When CaGaAlS$_4$ (P4/nbm, #125) (on the lattice of SrGaAlS4) is calculated with r2SCAN, the lowest zone-centre optic mode frequency (negative when imaginary) is 58.97 cm^-1.
When TaWSe3Te (P3m1) is calculated with r²SCAN+D3(BJ), the lowest zone-centre optic mode frequency (negative when imaginary) is 19.98 cm^-1.
When InGaS$_2$Se (Cmc2$_1$, #36) (-1.5% uniaxial strain along [010]) is calculated with LDA, the lowest zone-centre optic mode frequency (negative when imaginary) is 39.69 cm^-1.
We ran SevenNet-l3i5 (machine-learned potential) on CdCu$_2$Zn$_2$Se$_5$ (R3m, #160) and found that its lowest zone-centre optic mode frequency (negative when imaginary) is 19.32 cm^-1.
When Cd$_2$SiS$_4$ (I$\bar{4}$2m, #121) (+1% uniaxial strain along [100]) is calculated with PBEsol, the lowest zone-centre optic mode frequency (negative when imaginary) is 63.18 cm^-1, the ⟨ε$_∞$⟩ is 5.498 and the n$_{avg}$ (long-wavelength limit, mean over directions) is 2.345.
When Zr5Co (P4/mmm) (+4.5% shear strain between [100] and [001]) is calculated with HSE06, the lowest zone-centre optic mode frequency (negative when imaginary) is 64.71 cm^-1.
When barium orthogermanate (I4/mmm, #139) (+1% uniaxial strain along [001]) is calculated with MACE-MPA-0 (machine-learned potential), the lowest zone-centre optic mode frequency (negative when imaginary) is 96.00 cm^-1.
When CoNiCu$_8$ (P2/m, #10) is calculated with r2SCAN, the lowest zone-centre optic mode frequency (negative when imaginary) is 69.24 cm^-1.